[r²SCAN] amorphous InGaZnO₄ with a low mass density of 4.75 g cm⁻³, 12 O atoms (those within 4 Å of the defect) at interstitial H (charge -1; as H on metal; nearest metals In at 1.8 Å, Ga at 2.7 Å, Zn at 2.8 Å, Ga at 3.1 Å and In at 3.3 Å) (remark: not checked against measurements; a learned potential made the glass; usually not the lowest form at this charge; without the cell's charged background, about 0.2 eV higher per unit of positive charge): average initial-state O 1s core-level binding energy shift relative to the same atoms in the defect-free structure = -0.10 eV